Calculated properties

C15 NbCo2 (Fd-3m) (+1% [111] uniaxial strain) was studied in GGA-PBEsol, where its lowest zone-center optical phonon frequency (negative if imaginary) equals -80.56 cm^-1.